DFT results

At the r2SCAN level, Ba1 Ni1 Sb2 V1 (space group #119) shows a volume of 25.5 Å³ per atom. At the r2SCAN level, ordered CGe0.5Si3.5 (space group #160) shows a volume of 16.2 Å³ per atom. According to LDA, TaCuGaAl (space group Pmmm) has a density of states within about 0.2 eV of the Fermi level of 0.235 states/eV per atom and a mean Fermi velocity of 6.915 10⁵ m/s. At the PBEsol level, Co1 F6 Ru1 (space group #148) (at p = 3 GPa) shows a volume of 11.5 Å³ per atom. At the revTPSS level, oP10-FeB4 (remark: doubtful: it includes the strain energy of another functional's geometry) shows an energy of formation of -0.20 eV per atom. According to r2SCAN+D3(BJ)-ATM, Al2 Ga1 In3 N6 (space group #156) (under biaxial strain of +1.2% in the (0001) plane) has a volume of 13.2 Å³ per atom. According to HSE06+D3, Cd2Ga2S5 (space group P-3m1) has a density of 4.512 g/cm³, a mean distance to the nearest neighbour of 2.380 Å, a lattice constant a of 3.778 Å, a lattice constant c of 15.62 Å and a mean distance from the Cd site to its 6 nearest neighbours of 2.662 Å. At the WC level, F6 Sn1 Sr1 (space group #149) shows an energy of formation of -3.05 eV per atom. According to vdW-DF3-opt2, Ge2 Rh4 Zn1 (space group #123) has a theoretical band gap of 0.00 eV. At the HSE06 level, PNO (space group I212121) (-1% biaxial strain in the (010) plane) shows a theoretical smallest direct gap of 7.243 eV. At the r2SCANh level, Ag1 C1 N1 O1 (space group #11) shows a theoretical band gap of 4.16 eV. At the vdW-DF3-opt2 level, Mg1 Sb2 Sn2 (space group #36) shows an energy of formation of -0.07 eV per atom. According to SOGGA, GeO2 (space group Pa-3) has a highest zone-centre vibration of the computed cell of 689.8 cm⁻¹. According to HSE06, Co1 Cu1 Rh1 Ta1 (space group #216) (remark: without LO-TO splitting) has a top optical phonon of 231 cm⁻¹. At the HSE06 level, Ir1 Rh2 Ti3 (space group #123) shows a theoretical band gap of 0.00 eV. According to HSE06, AlIn3N2PAs (space group Cm) has a volume of 19.4 Å³ per atom. At the HSE06 level, ordered Bi2Se0.5Te2.5 (space group #12) shows a theoretical band gap of 0.15 eV. At the HSE06 level, Be2Mg2STe3 (space group Pmm2) shows a volume of 25.0 Å³ per atom. At the OFR2 level, Ga1 Mn1 Pd2 (space group #225) shows a density of states within about 0.2 eV of the Fermi level of 0.461 states/eV per atom, a mean Fermi velocity of 6.828 10⁵ m/s, a spin polarisation near the Fermi level of -17.97 % and a largest spin moment on one atom of 3.879 μB. According to r2SCAN, Ni1 Pd1 W1 (space group #63) (remark: without LO-TO splitting) has a top optical phonon of 277 cm⁻¹. According to rMS-RPBEl, dhcp Pd (space group #194) (uniaxially strained by -1.6% along [11-20]) has a density of states within about 0.2 eV of the Fermi level of 2.016 states/eV per atom, a mean Fermi velocity of 2.565 10⁵ m/s, an energy relative to the unstrained cell of 1.512 meV/atom and a uniaxial stress, positive in tension of -2.389 GPa. According to PET-OMat-S (machine-learned potential), ordered BaPdSi0.5Ge2.5 (space group #38) has a transverse speed of sound in a polycrystal of 2.214 km/s and an elastic Debye temperature of 262.4 K. According to r2SCANh, In1 Ir1 Mg1 Zr1 (space group #216) has a theoretical band gap of 1.29 eV. At the HSE12s level, BaLa2Pt (space group R3m) shows a theoretical band gap of 0.00 eV.